Calculations on monoclinic SrPbCdO2Br2 in Cm with r2SCAN+rVV10 yield an electron effective mass of 0.74 mₑ. Calculations on rhombohedral ordered In0.25Ga0.75Sb in R3m with GGA-PBEsol (remark: without LO-TO splitting) yield a top zone-centre optical mode of 213 cm-1.